Calculated properties

[r2SCAN meta-GGA] orthorhombic BiNbO₄ [Cmc2₁, No. 36], (010) facet, O termination above Bi, from the bulk band edges: ionization potential (IP) = 6.75 eV
[r2SCAN meta-GGA] half-Heusler YNiSb, (110) facet, YNiSb termination above YNiSb, from the bulk band edges: ionization potential (IP) = 3.67 eV